DFT results

formula  symmetry  system  theory  remark  result
the gas-phase reaction BiF3 → BiF2 + F  -  -  ωB97M-V//PBE0-D3(BJ)  not checked against measurements  bond dissociation enthalpy at 298 K 426.8 kJ/mol; Gibbs energy of reaction at 298 K and 1 bar 385 kJ/mol; Gibbs energy of reaction at 500 K and 1 bar 357 kJ/mol; Gibbs energy of reaction at 700 K and 1 bar 328 kJ/mol
a free film of brookite (Pbca) TiO2  -  with water at a chemical potential of -1.0 eV from a free molecule's energy at 0 K, from bulk and surface energies alone  r2SCAN+rVV10  this method missed its lab check; probably wrong, as the bulk phases come out in the wrong order  thickness above which it is more stable than the rutile (P42/mnm) phase (at that phase's density) 8.3 nm
bare Ag(111)  -  -  r2SCAN+rVV10  -  work function 4.51 eV
TiN (100), bare  -  reaction [C6H5S]* + Ru(tmm)(CO)3 → [C6H5S]Ru(tmm)(CO)2* + CO (Ru(tmm)(CO)3 = tricarbonyl(trimethylenemethane)ruthenium) at a full inhibitor layer of benzenethiol (bound by PhSH → C6H5S* + ½ H2; 2.8 per nm²), surface cell area 1.78 nm², p = 10 Pa  transition-state theory on optB88-vdW//r2SCAN+rVV10  not checked against measurements; a higher saddle may lie on the way; a spectator ligand has slipped on or left its metal; an unconfirmed saddle; its electronic state is in doubt; the separated products may be too high; with estimated vibrations  log10 of the net rate per site in s⁻¹, ignoring competing reactions (150 °C) -11.8; log10 of the net rate per site in s⁻¹, ignoring competing reactions (250 °C) -10.0; log10 of the net rate per site in s⁻¹, ignoring competing reactions (350 °C) -8.7
gas-phase reaction HfCp2Cl2 + HF → HfCp2FCl + HCl  -  -  CCSD(T)//PBE0-D3(BJ)  -  reaction enthalpy at 298 K -11.6 kJ/mol
indium gallium zinc oxide  P2/m, monoclinic  zinc on the gallium site (Zn_Ga), Ga and Zn ordered in rows, charge 0, spin 1/2, about Cs symmetry, nucleus: O with 1 Zn at 2.00 Å and 3 In at 2.16 to 2.17 Å, 2.89 Å from the atom with the most spin, mean of 2 alike  r2SCAN on HSE06 geometries  in a test radical the isotropic part was over 25% off the all-electron value  isotropic ¹⁷O hyperfine coupling a -8.14 MHz; axial ¹⁷O hyperfine coupling b (A∥ = a + 2b) -7.92 MHz
gaseous InMe2(OSiH3)  -  name: dimethyl(siloxo)indium  PBE0-D3(BJ)//ωB97X-D3(BJ)  not checked against measurements  vertical ionization energy 9.31 eV; adiabatic ionization energy 8.63 eV; adiabatic electron affinity 0.77 eV; anion vertical detachment energy 1.71 eV
reaction CF3CH2CH3(g) → CH3CHCF3(g) + H(g)  -  parent molecule: 1,1,1-trifluoropropane  CCSD(T)//ωB97X-D3(BJ)  not checked against measurements  bond dissociation energy at 0 K 4.31 eV
F adatom overlayer on Co/Si-terminated CoSi2(110)  -  surface cell area 1.21 nm²  rev-vdW-DF2  not checked against measurements; lies above a mixture of thinner and denser layers in rev-vdW-DF2  mean formation energy per adsorbate (4.9 per nm², against F2(g)) -3.78 eV
bare (111)-oriented aluminum surface  -  surface Al atom (bonded to 9 Al, and to C of the adsorbate; level with the adsorbate-free surface's top heavy atom) beside the adsorbed product of the step Ru(dmbd)(CO)3 → Ru(dmbd)(CO)2* + CO* (dmbd = 2,3-dimethylbutadiene), adsorbate coverage of 0.91 per nm²  r2SCAN ΔSCF on r2SCAN+rVV10 geometries  its lab check passed, but had no case like this; the product may have lower forms  core-level Al 2p3/2 binding energy (from the Fermi level, calibrated to one measured line) 72.92 eV; core-level Al 2p3/2 binding-energy shift (relative to the substrate's own line) 0.27 eV; initial-state part of the Al 2p3/2 shift (relative to the substrate's own line) 0.16 eV; final-state (screening) part of the Al 2p3/2 shift (relative to the substrate's own line) 0.11 eV
zinc-blende boron monophosphide  F-43m, cubic  iron incorporated on the boron sublattice (Fe_B)  r2SCAN with HSE06 band edges  this method missed its lab check on levels  zero phonon line (electron capture at charge +1) 1.12 eV
monoclinic HfO2  P21/c  Se on O's site, on the O site with 3 Hf neighbours at a mean 2.08 Å, net spin 0 μB at charge +4 and 1 μB at charge +3, in a metastable form at charge +4  HSE06 hybrid DFT  it has rearranged away from the named sites; one charge is never the lowest (negative U); such energies were too low in their lab check  vertical emission energy if radiative (electron capture at charge +4) 2.05 eV
MeOH adsorbed on β-Si3N4(0001) with 6.0 OH and 6.0 NH per nm²  -  molecular adsorbate, areal density 0.67 nm⁻²  RPBE-D3//r2SCAN+rVV10  not checked against measurements; the surface is metastable, as it has a lower form  adsorption energy (negative if bound) -0.58 eV
titanium disilicide  Cmcm, orthorhombic  0.2 atomic percent excess titanium  PBEsol + transition-state theory with r2SCAN vibrations  the same calculation in r2SCAN missed its lab check on diffusion in compounds; leaves out a mechanism that could be faster; a lower path may exist  Arrhenius activation energy at 300 °C of the net-transport (not tracer) diffusivity of Ti (along a) 5.13 eV; log10 of the net-transport (not tracer) diffusivity of Ti in cm²/s at 100 °C (along a) -67.1; log10 of the net-transport (not tracer) diffusivity of Ti in cm²/s at 300 °C (along a) -43.0; log10 of the net-transport (not tracer) diffusivity of Ti in cm²/s at 400 °C (along a) -36.3
single Cu adatom on Cu(100) with 25% of the surface-layer atoms replaced by Ge  -  -  transition-state theory on PBEsol with r2SCAN+rVV10's prefactor  not checked against measurements; the added element's arrangement is assumed; the prefactor is assumed, and may be tenfold off  rate per path of exchange with a surface atom (25 °C) 3.4e+06 s⁻¹; rate per path of exchange with a surface atom (100 °C) 5.7e+07 s⁻¹; rate per path of exchange with a surface atom (250 °C) 1.4e+09 s⁻¹; rate per path of exchange with a surface atom (400 °C) 8.3e+09 s⁻¹
Mo/N-terminated (001) surface of β-phase Mo2N with a layer of adsorbed Br atoms  -  surface cell area 1.08 nm²  rev-vdW-DF2  not checked against measurements  mean formation energy per adsorbate (8.3 per nm², against Br2(g)) -2.10 eV; mean formation energy per adsorbate (9.3 per nm², against Br2(g)) -1.99 eV; mean formation energy per adsorbate (11.1 per nm², against Br2(g)) -1.57 eV
Al(acac)(CH3CH(CH2)CH3)2 on the mixed Al/Sc termination of Al3Sc(111)  -  acac: acetylacetonate  RPBE//rev-vdW-DF2  the same calculation in rev-vdW-DF2 missed its lab check  adsorption energy (negative if bound) 0.93 eV; formation energy (against Al(s), CH4(g), H2O(g) and H2(g)) 11.85 eV
one Mo adatom on 0.25 ML O/Rh(111)  -  -  RPBE  not checked against measurements; a lower site may have been missed; the adatom is metastable, as it's lower once it enters or rearranges the surface; it may sink or react before it hops; the added element's arrangement is assumed  hopping diffusion barrier in the easiest direction 0.257 eV; hopping diffusion barrier in the second easiest direction 0.257 eV
rutile TiO2 with 2 Gd for Ti and 1 O vacancy in 8 formula units  -  lowest arrangement found, stress-free, space group C2  r2SCAN+rVV10  not checked against measurements  effective coordination number of Gd 5.9; largest displacement of Gd from its ideal site 0.22 Å; largest displacement of O from its ideal site 0.36 Å
(101) surface of α-cristobalite SiO2 with 4.9 Q³ silanols/nm²  -  cell's unreacted O-H bonds (4, held in place) around the step O-H* + Mo(NtBu)2(NMe2)2 → O-Mo(NtBu)2(NMe2)* + HNMe2, cell area 1.6 nm²  PBEsol Born charges  not checked against measurements; the product may have lower forms; rough, from few k-points  summed infrared intensity of their stretches (after the step, field normal to the surface) 13 km/mol
gas-phase reaction MoCpEt(CO)3 + H2 → MoCpH(CO)3 + C2H6  -  -  transition-state theory on ωB97M-V//PBE0-D3(BJ)  not checked against measurements; oxidative addition wasn't searched  log10 of the rate per molecule in s⁻¹ under 100 Pa of the co-reactant (200 °C) -17.3; log10 of the rate per molecule in s⁻¹ under 100 Pa of the co-reactant (300 °C) -13.4; log10 of the rate per molecule in s⁻¹ under 100 Pa of the co-reactant (400 °C) -10.8
Cl-terminated Si(100)-(2×1) (one Cl per dimer atom)  -  Hf atom (in Br3Hf; bonded to 3 Br, and to Cl of the surface) of reacted HfBr4 (split into Br3ClHf (with Cl from the slab, with no bond to the surface) and Br (on Si)), adsorbate coverage of 0.85 per nm²  PBEsol ΔSCF on r2SCAN+rVV10 geometries  not checked against measurements; other products may be lower; less sure for a transition metal in a compound  core-level Hf 4f7/2 binding-energy shift (relative to Hf bonded to 4 Br in gaseous HfBr4) -1.00 eV
substitutional F on the O site in amorphous Ga-Zn-O (Ga:Zn = 1:1)  -  on a fourfold-coordinated O site with Ga (1.92, 1.96 Å) and Zn (2.00, 2.21 Å) neighbors in the defect-free host  HSE06 (relaxed in HSE06)  a learned potential made the glass; not checked against measurements; one site in one model; the ion has left its site, so it's more like an interstitial near a neutral vacancy  transition level below conduction band (+1/-1) -0.44 eV
amorphous In-Ga-Zn oxide (In:Ga:Zn = 1:1:2)  -  Ga atom (bonded to 4 O at 1.81 to 1.89 Å) (the lower in coupling of 2 such), defect-free, quenched sample 2  HSE06 on r2SCAN geometries  such values missed their lab check; a learned potential made the glass  quadrupole coupling C_Q of ⁷¹Ga -13.3 MHz
amorphous In-Ga-Zn oxide (In:Ga:Zn = 2:1:2)  -  Zn atom (bonded to 4 O; 3.64 Å from the defect) at interstitial H (charge +1; as a hydroxyl; nearest metals Ga at 2.4 Å, In at 2.4 Å, In at 2.7 Å, Zn at 2.8 Å and Zn at 3.0 Å)  r2SCAN meta-GGA  not checked against measurements; a learned potential made the glass; without the cell's charged background, about 0.2 eV higher per unit of positive charge; with the core hole its sign may differ  initial-state Zn 1s binding-energy shift (relative to its element's mean in the defect-free film) 0.12 eV; initial-state Zn 1s binding-energy shift (relative to the same atom without the defect) 0.01 eV
Al substituting for Ni at the coincidence interface of NiAl(110) with O-terminated α-quartz SiO2(0001)  -  substituting for Ni 1.3 Å from the interface plane, one antisite atom per 1.74 nm², matched at 15:8 surface cells, rotated by 30°, SiO2 strained by 2.9% and 0.8%  r2SCAN meta-GGA  not checked against measurements; an idealized interface, with no sites tried inside the SiO2; the partner has distorted  segregation energy from a substitutional site in bulk NiAl (negative if bound) -2.40 eV
AlCl3 adsorbed on hydroxylated MgO(111), with 13.1 bridging OH per nm²  -  molecular adsorbate, areal density 1.09 nm⁻²  r2SCAN+rVV10 in VASP  not checked against measurements  adsorption energy (against half a free Al2Cl6 molecule) -2.24 eV
reaction C2* → 2 C* on N-terminated ε-TaN(10-11)  -  -  rev-vdW-DF2  not checked against measurements  reaction energy (each species adsorbed separately) 1.11 eV
gas-phase reaction Ag(OtBu) → Ag(OH) + Me2C=CH2  -  -  transition-state theory on ωB97M(2)//ωB97M-V  not checked against measurements; the program warned about an electronic state  log10 of the high-pressure rate constant in s⁻¹ (200 °C) -11.4; log10 of the high-pressure rate constant in s⁻¹ (300 °C) -7.0; log10 of the high-pressure rate constant in s⁻¹ (400 °C) -3.9
4H-carborundum  -  vacancy-nitrogen pair (v_Si–N_C), 4H polytype, charge -2, spin 1/2, on the hexagonal site of C and the quasi-cubic site of Si, about C1 symmetry, nucleus: N with 3 Si at 1.76 to 1.77 Å, part of the defect, 3.49 Å from the atom with the most spin  PBEsol on HSE06 geometries  -  isotropic ¹⁴N hyperfine coupling a 0.08 MHz; axial ¹⁴N hyperfine coupling b (A∥ = a + 2b) 0.35 MHz; quadrupole coupling eQVzz/h of ¹⁴N -2.58 MHz; net spin on the atom (in its Voronoi cell) 0.006 electrons
Re at the symmetric Σ7 [-111] tilt grain boundary on the (321) plane in bcc Mo  -  replacing the least crowded molybdenum atom, one solute atom for every 0.93 nm²  r2SCAN meta-GGA  this method missed its lab check  segregation energy from a substitutional site in bulk Mo (negative if bound) 0.08 eV
hexagonal La2O3  P-3m1  Si on La's site next to a vacancy of La, charge -2, atom: O with 3 La at 2.28 to 2.31 Å, 2.5 Å from the defect  PBEsol ΔSCF on r2SCAN geometries  such values missed their lab check  core-level O 1s binding-energy shift (relative to the same site in the perfect crystal) -0.60 eV; core-level O 1s binding-energy shift (relative to the mean over O's sites in the perfect crystal) -0.47 eV